At the rev-vdW-DF2 level, a 6-atom Pd cluster on bare β-Si3N4(0001) (unreacted with the surface) (remark: the same calculation in r2SCAN+rVV10 missed its lab check; a larger cell may hold a lower, longer shape; the surface is metastable, as it has a lower form; the flat form isn't level) shows a relative energy of the upright or heaped isomer with respect to the flat-lying isomer of 1.78 eV.
At the LAK on r2SCAN geometries level, an O atom (neighbours Ga at 1.89 Å (which has 5 O), Zn at 1.96 Å (3 O), Zn at 1.97 Å (4 O), Zn at 2.02 Å (4 O); 2.76 Å from the defect) at an O vacancy holding one H (charge +1; as H on metal; the missing O was bonded to 1 Ga and 2 Zn; nearest metals Ga at 1.7 Å, Zn at 1.9 Å, Zn at 3.3 Å, Zn at 3.3 Å and Ga at 3.3 Å) in non-crystalline Ga-Zn oxide of metal composition Ga:Zn = 1:2 (remark: such values missed their lab check; a learned potential made the glass) shows a ¹⁷O quadrupole coupling constant (C_Q) of 2.86 MHz and an EFG tensor asymmetry of 0.84.
At the PBE0-D3(BJ)/SMD//B3LYP-D4 level, the aqueous oxidation of the Si-Si bond of SiH2(NH2)-SiH3 (a cluster model of silicon-rich nitride) by HO2⁻ (with 3 extra water molecules treated explicitly, 1 mol L⁻¹ etchant, oxidation via a multistep mechanism) (remark: this method missed its lab check) shows a relative Gibbs energy of the pre-reactive complex (25 °C, separated reactants as zero) of 12.4 kJ/mol, an activation free energy from the separated reactants to the first transition state (Si–O bond formation) at 25 °C of 30.8 kJ/mol, a ΔG for forming the first intermediate from the separated reactants at 25 °C, prior to bond cleavage of 20.7 kJ/mol, a ΔG of TS2 relative to the separated reactants (Si–O formation and Si–O cleavage, 25 °C) of 40.9 kJ/mol, a relative Gibbs energy of the adduct INT2 (25 °C, separated reactants as zero) of 9.0 kJ/mol and a Gibbs energy of the third transition state relative to the separated reactants (Si-O forms, Si-Si breaks and O-O breaks, 25 °C) of 28.4 kJ/mol.
At the rev-vdW-DF2 level, CH3 on (CH3)3CN/Mo(110) at a precoverage of 2.9 (CH3)3CN/nm² (slab cell with a surface area of 1.75 nm²) shows a d(C_ads–Mo_surf), shortest of 2.27 Å and a max. C-H bond length (adsorbate) of 1.13 Å.
At the hybrid DFT (HSE06) level, As on O's site in bixbyite In2O3 (space group Ia-3) (net spin 0 μB at charge +5 and 1 μB at charge +4, in a metastable form at charge +5) (remark: it has rearranged away from the named sites; one charge is never the lowest (negative U); an unsure charge correction; one vibration describes it poorly; such values missed their lab check) shows a Huang–Rhys factor in charge state +5, starting from the geometry of charge state +4 of 43, an effective phonon energy at charge +5, +5/+4 configuration coordinate of 36 meV and an effective phonon energy at charge +4, +5/+4 configuration coordinate of 29 meV.
According to r2SCAN+rVV10, the band of the O-H stretch of OH bonded to Si (one mode per cell) at the reacting site before the step Hf-O-H* + ZrCl4 → Hf-O-ZrCl3* + HCl (earlier: HfCl4 binds at O-H and loses Cl as HCl, then H2O replaces the grafted group's Cl with OH, releasing HCl (three times)) on α-cristobalite SiO2(101) with 4.9 single silanols per nm² (1.6 nm² cell) has a mean length of the bonds involved in the stretch of 0.963 Å and a Cartesian spring constant between the bonded atoms along the internuclear axis of 49.3 eV/Å².
At the r2SCAN on HSE06 geometries level, the P–vacancy pair in Ge (at the measured lattice, charge 0, spin 1/2, about Cs symmetry, nucleus: Ge with 3 Ge at 2.47 to 2.56 Å, 3.51 Å from the atom with the most spin, mean of 2 alike) (remark: probably depends on the cell's size; sensitive to the k-mesh) shows a spin density integrated over the atom's Voronoi cell of 0.038 electrons.
According to r2SCAN+rVV10 with PBEsol's Born charges and ε∞, a perovskite (BaZrO3)_8 cell with 1 O missing and Ca occupying 1 of the Zr positions (stress-free Pm cell, most stable ordering found, pseudocubic frame with a ≤ b ≤ c, single-domain state at 0 K, strain held fixed) (remark: this method missed its lab check; the cell is polar, so this may be a frozen ferroelectric's response) has a mean static relative permittivity of 41.8, a zero-frequency relative permittivity along a of 44.3, a b-axis static dielectric constant of 40.1 and an εc(0) of 41.0.
According to rev-vdW-DF2, an ordered monolayer of the silanetriol C12H28O3Si (O-H* + R-Si(OH)3 → O-Si(OH)2R* + H2O, R = dodecyl) on m-ZrO2(-111) (hydroxylated, 4.5 bridging OH per nm²) (remark: not checked against measurements; the silanes aren't cross-linked; a small difference, which magnifies errors; at one density or more, includes a rearrangement of the surface; at one density or more, protons moved, so the layer isn't quite the equation's product) has a ΔE per added molecule (2.25 → 4.51 molecules/nm², ΔE < 0 favorable) of -1.5 eV.
At the DFT (r2SCAN) level, a Ga atom (bonded to 5 O and 1 H; to 5 O without the defect; 2.10 Å from the defect) at an O vacancy with one H 3.9 Å away (charge -1; as H on metal; the missing O was bonded to 1 In, 2 Ga and 1 Zn; the metals nearest to the vacant site are Zn at 1.5 Å, Ga at 1.8 Å, Ga at 2.1 Å, Zn at 2.6 Å and In at 3.6 Å) in a-InGaZnO (In:Ga:Zn = 2:3:1) (remark: not checked against measurements; a learned potential made the glass; metals trap two of the electrons, and in HSE06 such forms are almost never as stable as charge +1; without the cell's charged background, about 0.2 eV higher per unit of positive charge; with the core hole its sign may differ) shows an initial-state contribution to the Ga 1s binding energy shift from the average over Ga atoms in the defect-free film of 0.16 eV and an initial-state Ga 1s core-level binding energy shift relative to the same atom in the defect-free structure of 0.34 eV.
At the r2SCAN ΔSCF on r2SCAN+rVV10 geometries level, a Cl atom (bonded to Nb, and to Hf of the surface; Cl-Nb 2.58 Å, Cl-surface Hf 2.81 Å) of intact adsorbed NbCl5 on hydroxylated monoclinic HfO2(-111) surface (2.3 terminal OH/nm², 2.3 bridging OH/nm²) (adsorbed at an areal density of 0.76/nm²) (remark: not checked against measurements; a bond of the surface opens) shows a Cl 2p3/2 chemical shift referenced to gas-phase NbCl5, mean of 5 Cl bonded to Nb of -2.15 eV, a Cl 2p3/2 initial-state CLS relative to the Cl bonded to Nb in the free NbCl5 molecule, mean of 5 such atoms of -1.15 eV and a screening contribution to the Cl 2p3/2 CLS with respect to Cl bonded to Nb in NbCl5(g), averaged over 5 such reference atoms of -1.00 eV.
According to DFT (r2SCAN), a complex of B substituting for Ga and interstitial N in gallium nitride (GaN) (charge +1, Cs symmetry, local vibrational mode: the 8th highest of 8, in a phonon gap) (remark: its lab check passed, but had no case like this) has a harmonic ¹⁴N → ¹⁵N isotope shift for the defect N atom of -4.3 1/cm, a change in harmonic wavenumber when the defect's boron-11 atom is replaced by boron-10 of 0.9 1/cm and a ¹⁴N → ¹⁵N isotope shift of the harmonic frequency for an N atom 1.27 Å from the defect N atom of -3.6 1/cm.
According to hybrid DFT (HSE06), Ca on Al's site next to Ca on Al's site in α-Al2O3 (space group R-3c) (in its lowest form at each charge) (remark: not checked against measurements) has a relaxation volume for q = -1, EF at the VBM of 24.0 Å3 and a V_rel (q = -1, EF = CBM) of 15.8 Å3.
At the B3LYP-D4/C-PCM level, H2SO5-mediated oxidation of the silicon model compound Si(SiH3)F2–H at the Si–H bond in aqueous solution (3 additional explicit water molecules, 1 M preassociated etchant, stepwise oxidation) (remark: this method missed its lab check) shows a free-energy increase ΔG at 25 °C between the two states identified by ωB97M-V as setting the barrier of 80.3 kJ/mol.
At the DFT (r2SCAN) level, Cl trapped at a vacancy in Nb (space group Im-3m) (Cl next to 5 Nb, including the vacancy's formation, Cl taken from HCl with release of H2) (remark: not checked against measurements) shows a solution energy E_sol excluding zero-point energy of 1.88 eV and a ZPE-corrected solution energy of 1.87 eV.
According to RPBE ΔSCF on r2SCAN+rVV10 geometries, an N atom (bonded to 2 C and Si; one of 3 alike) of intact adsorbed SiH(NMe2)3 on bare C54-phase TiSi2(001) (adsorbed at an areal density of 0.64/nm²) (remark: not checked against measurements; the thin slab distorts; the surface is metastable, as it has a lower form; the hole is probably overscreened in this small cell) has a N 1s CLS (ref.: N bonded to 2 C and Si in SiH(NMe2)3 gas, WF of adsorbate-free surface added) of -0.62 eV.